First-principles data

DFT (r2SCAN) predicts that Sn6Pt5Mg4 (R3m) has a shear modulus of 35.2 GPa, a Young's modulus of 94.9 GPa, a Poisson ratio of 0.35, a density of 9.35 g/cm³, a hydrostatic bulk modulus of 103 GPa and a universal anisotropy index of 0.01. DFT (r2SCAN) predicts that InRuHf2 (P4/mmm) has a shear modulus of 42.2 GPa, a Young's modulus of 114 GPa, a Poisson ratio of 0.35, a density of 12.2 g/cm³, a hydrostatic bulk modulus of 127 GPa and a universal anisotropy index of 2.3. DFT (r2SCAN) gives W2RhPt (Pmm2) a shear modulus of 172 GPa, a Young's modulus of 439 GPa, a Poisson ratio of 0.27, a density of 18.5 g/cm³, a hydrostatic bulk modulus of 320 GPa and a universal anisotropy index of 0.15. DFT (r2SCAN) gives Ti2Co3Ni3 (Pmmm) a shear modulus of 110 GPa, a Young's modulus of 278 GPa, a Poisson ratio of 0.27, a density of 8.13 g/cm³, a hydrostatic bulk modulus of 198 GPa and a universal anisotropy index of 0.94. DFT (r2SCAN) predicts that Ag2Mg5La (Immm) has a shear modulus of 18.4 GPa, a Young's modulus of 49.2 GPa, a Poisson ratio of 0.33, a density of 4.19 g/cm³, a hydrostatic bulk modulus of 48.9 GPa and a universal anisotropy index of 3.1. DFT (r2SCAN) gives Sr2HfSnO6 (Fm-3m) a shear modulus of 102 GPa, a Young's modulus of 255 GPa, a Poisson ratio of 0.25, a density of 6.91 g/cm³, a hydrostatic bulk modulus of 172 GPa and a universal anisotropy index of 0.13. DFT (r2SCAN) predicts that Gd(IO3)3 (P21/c) has a shear modulus of 19.9 GPa, a Young's modulus of 50.0 GPa, a Poisson ratio of 0.26, a density of 5.56 g/cm³, a hydrostatic bulk modulus of 33.1 GPa and a universal anisotropy index of 0.80. In experiments on Gd(IO3)3 (P21/c), the density is 5.7 g/cm³ (single crystal). DFT (r2SCAN) gives Nb3As (P42/n) a shear modulus of 67.9 GPa, a Young's modulus of 182 GPa, a Poisson ratio of 0.34, a density of 8.46 g/cm³, a hydrostatic bulk modulus of 192 GPa and a universal anisotropy index of 0.53. DFT (r2SCAN) predicts that MgBaSiO4 (P63) has a shear modulus of 35.6 GPa, a Young's modulus of 92.8 GPa, a Poisson ratio of 0.30, a density of 4.00 g/cm³, a hydrostatic bulk modulus of 77.9 GPa and a universal anisotropy index of 0.07. DFT (r2SCAN) gives Ti3CuLa2O10 (I-4m2) a shear modulus of 76.2 GPa, a Young's modulus of 195 GPa, a Poisson ratio of 0.28, a density of 5.59 g/cm³, a hydrostatic bulk modulus of 134 GPa and a universal anisotropy index of 1.1. DFT (r2SCAN) predicts that Ca4N2S (Cmcm) has a shear modulus of 41.3 GPa, a Young's modulus of 104 GPa, a Poisson ratio of 0.26, a density of 2.76 g/cm³, a hydrostatic bulk modulus of 71.5 GPa and a universal anisotropy index of 0.26. DFT (r2SCAN) predicts that AgCuMg4La2 (Amm2) has a shear modulus of 25.4 GPa, a Young's modulus of 64.7 GPa, a Poisson ratio of 0.28, a density of 4.64 g/cm³, a hydrostatic bulk modulus of 48.1 GPa and a universal anisotropy index of 0.75.